First-principles data

Crystal; System; Functional; Remark; Adsorption energy E_ads (negative = exothermic) [eV]
TMIn on the bare Cu2O(111) surface; coverage 0.81 × 10¹⁴ cm⁻², molecular state; HSE06-D3//r²SCAN+rVV10; "not checked against measurements; partly dissociated, with a bond stretched by over 18%; the surface is metastable, as it has a lower form"; -2.30